crystal  space group  system  functional  remark  mean electron mass [m_e]  measured
ordered AlTe0.25Se0.25S0.5  P3m1  at 1.5 GPa  rVV10  doubtful  0.59  -
β-quartz silicon(IV) oxide  -  +2% biaxial strain in the (11-20) plane, other dimensions held  PBE+D3(BJ)  -  0.52  SiO2 (amorphous): electron mass = 0.5 m_e (film, tunnelling effective mass, thermally grown thin oxide, Fowler-Nordheim tunnelling)
MgZn2Se3 (magnesium zinc selenide)  Pmm2  -  DFT (PBEsol)  -  0.12  -
Se3Cl2  P21/c  -2.4% uniaxial strain along [100]  DFT (LDA)  doubtful  1.03  -
ordered YTa0.5Nb0.5O4  C2  -  LAK  -  2.98  -
zirconium orthogermanate  Cmmm  -  DFT (PBE)  -  0.35  -
chalcopyrite lithium indium disulfide  I-42d  -  DFT (PBEsol)  -  0.30  -
ordered Cd0.2Zn0.8Se  I-4m2  -  DFT (PBEsol)  -  0.08  -
bismuth sulphide  -  sheet  DFT (r2SCAN)  -  0.16  -
NaAgSe (sodium silver selenide)  P4/nmm  -  rev-vdW-DF2  doubtful: the gap is so narrow that the bands may be inverted  0.06  -
TiSi3O8  P3m1  +3% biaxial strain in the (10-10) plane  optB88-vdW  doubtful  5.21  -
SrSc2TiO6 (strontium scandium titanium oxide)  R32  -  DFT (r2SCAN)  -  1.22  -
KLiPdBr4 (potassium lithium palladium bromide)  Pmmm  -  DFT (LDA)  -  0.57  -
HgZnGa4S8  C2  at 6 GPa  DFT (r2SCAN)  -  0.22  -
Cs2PNO6  Pm  +2% biaxial strain in the (100) plane  GLLB-SC  doubtful  4.97  -
LaYAl2O6 (lanthanum yttrium aluminum oxide)  P-3m1  -  DFT (PBEsol)  -  0.41  -
Sn2PNCl2  -  sheet  DFT (r2SCAN)  -  0.19  -
ordered In0.75Ga0.25P  Amm2  -  GLLB-SC  -  0.10  -
δ-H3AlO3  -  +2% biaxial strain in the (001) plane, other dimensions held  DFT (LDA)  -  0.43  -
cubic scandium sesquioxide  Ia-3  +3.38% shear strain between [001] and [110]  DFT (PBE)  -  1.15  -
GeZr2O6  Immm  -  DFT (LDA)  -  0.52  -
Cs2AgGaCl6  P-3m1  +0.8% uniaxial strain along [0001]  DFT (PBE)  -  0.73  -
ordered GaSe0.25S0.75  P3m1  -  PBE+D3(BJ)  -  0.18  -
YScAl4N6 (yttrium scandium aluminum nitride)  Cm  on the lattice of YScGa4N6  DFT (PBEsol)  -  0.86  -
ZrTiO4  Pmn21  -2% biaxial strain in the (001) plane  DFT (PBE)  -  3.01  -
ordered Si2.5Ge0.5N4  Pm  +0.75% biaxial strain in the (001) plane  GFN1-xTB (tight binding)  -  0.92  -
W2TeO9  Cmmm  -  GLLB-SC  doubtful  0.38  -
HfSi3O8  Fmm2  -  DFT (r2SCAN)  -  0.67  -
Ga2B2N3As  Pmm2  at 4 GPa  r²SCAN+rVV10  -  0.23  -
InGaAl2P4  Pm  -  DFT (PBEsol)  -  0.26  -
AlBN2  P-6m2  at 2 GPa  MS2  -  0.64  -
SnGeSi2O8  P321  P321 order with 100% unlike pairs  DFT (PBEsol)  -  0.58  -